First-principles data

At the PBEsol level, Cd2PbTe3 [#9] (remark: doubtful) shows a lattice parameter a of 7.752 Å, a lattice parameter b of 15.56 Å, a lattice parameter c of 7.687 Å and an interaxial angle β in the conventional cell of 107.8 °. At the BEEF-vdW level, MoSiTa2 [#131] (remark: doubtful: it includes the strain energy of another functional's geometry) shows a formation energy from the elements of -0.3 eV per atom. According to PBEsol, MgMoIr2 [P4/mmm] has a formation energy from the elements of -0.3 eV per atom. At the rVV10 level, ordered GaTe0.75Se0.25 [#156] (remark: doubtful: the gap is so narrow that the bands may be crossed or inverted) shows a theoretical E_g^dir of 0.226 eV.